First-principles data

the gas-phase electron-impact dissociative ionization MoO<sub>2</sub>Cl<sub>2</sub> + e⁻ → Cl⁺ + MoO<sub>2</sub>Cl + 2e⁻ was studied in r2SCAN-D4//ωB97X-D3(BJ) (remark: not checked against measurements), where its thermochemical threshold energy at 0 K equals 17.41 eV.

Within B2GP-PLYP-D3(BJ)//ωB97X-D3(BJ), the gas-phase dissociative ionization e⁻ + AsH2(iPr) → AsH2⁺ + iPr + 2 e⁻ (remark: not checked against measurements) is found to have a thermochemical threshold energy at 0 K of 11.76 eV.

GaH<sub>3</sub>⁻ formation from gaseous GaH<sub>3</sub>(CO) by electron-induced dipolar dissociation with loss of CO⁺ was studied in B2GP-PLYP-D3(BJ)//ωB97X-D3(BJ) (remark: not checked against measurements), where its thermochemical threshold energy at 0 K equals 14.12 eV.

the gas-phase dissociative ionization e⁻ + GaF3(NCMe) → GaF3 + MeCN⁺ + 2 e⁻ (NCMe: acetonitrile) was studied in PBE0-D3(BJ)//ωB97X-D3(BJ) (remark: not checked against measurements), where its thermochemical threshold energy at 0 K equals 12.95 eV.

the gas-phase dissociative electron attachment e⁻ + WO2I → WO2⁻ + I was studied in B2GP-PLYP-D3(BJ)//ωB97X-D3(BJ) (remark: not checked against measurements; includes a large, rough spin-orbit shift; spin-contaminated), where its thermochemical threshold energy at 0 K equals 1.66 eV.

Within PBE0-D3(BJ)//ωB97X-D3(BJ), the gas-phase dissociative electron attachment e⁻ + IrCp(CO)(CNMe) → Ir(CO)(CNMe)⁻ + Cp (CNMe: methyl isocyanide) (remark: not checked against measurements) is found to have a thermochemical threshold energy at 0 K of 2.39 eV.

the gas-phase dissociative ionization e⁻ + AsOI → AsI + O⁺ + 2 e⁻ was studied in PBE0-D3(BJ)//ωB97X-D3(BJ) (remark: not checked against measurements), where its thermochemical threshold energy at 0 K equals 18.63 eV.

the gas-phase dissociative electron attachment e⁻ + SiOF → SiF + O⁻ was studied in ωB97M-V//ωB97X-D3(BJ) (remark: not checked against measurements), where its thermochemical threshold energy at 0 K equals 4.13 eV.

Within ωB97M-V//ωB97X-D3(BJ), the gas-phase ion-pair formation e⁻ + AlCl2(NEt2) → AlCl2⁻ + NEt2⁺ (rearranged) + e⁻ (remark: not checked against measurements) is found to have a thermochemical threshold energy at 0 K of 6.67 eV.

Within r2SCAN-D4//ωB97X-D3(BJ), the gas-phase ion-pair formation e⁻ + TeHPh → TePh⁺ + H⁻ + e⁻ (remark: not checked against measurements) is found to have a thermochemical threshold energy at 0 K of 9.69 eV.

the gas-phase dissociative ionization e⁻ + acnac → CH3C(O)CHC(CH3)NCH2 + H⁺ + 2 e⁻ (parent molecule: the neutral radical of the 4-methylamino-3-penten-2-onato ligand) was studied in CCSD(T)//ωB97X-D3(BJ) (remark: not checked against measurements), where its thermochemical threshold energy at 0 K equals 15.48 eV.

Within PBE0-D3(BJ)//ωB97X-D3(BJ), the gas-phase ion-pair formation e⁻ + GaMe3(AsH3) → GaMe3⁻ + AsH3⁺ + e⁻ (remark: not checked against measurements) is found to have a thermochemical threshold energy at 0 K of 10.09 eV.

the gas-phase dissociative electron attachment e⁻ + Hf(NMe2)2(NEtMe) → Hf(NMe2)2⁻ + NEtMe was studied in r2SCAN-D4//ωB97X-D3(BJ) (remark: not checked against measurements), where its thermochemical threshold energy at 0 K equals 3.65 eV.

Within ωB97M-V//ωB97X-D3(BJ), the gas-phase dissociative electron attachment e⁻ + EtC≡CEt → CH3CH2CCCH2CH2 + H⁻ (parent molecule: 3-hexyne) (remark: not checked against measurements) is found to have a thermochemical threshold energy at 0 K of 3.55 eV.

the gas-phase dissociative ionization e⁻ + Ti(MeCp)Cl3 → TiCl3⁺ + MeCp + 2 e⁻ was studied in ωB97M-V//ωB97X-D3(BJ) (remark: not checked against measurements), where its thermochemical threshold energy at 0 K equals 12.16 eV.

FeF(CO)<sub>2</sub>⁻ formation from gaseous FeF(CO)<sub>3</sub> by electron-induced dipolar dissociation with loss of CO⁺ was studied in ωB97M-V//ωB97X-D3(BJ) (remark: not checked against measurements; a ground state's spin is unsure; spin-contaminated), where its thermochemical threshold energy at 0 K equals 13.28 eV.